DFT results

Formula & Symmetry & Functional & Energy of formation [eV per atom] \\
\hline
Ti5ZnSb2 & I4/mcm & r²SCAN & -0.50 \\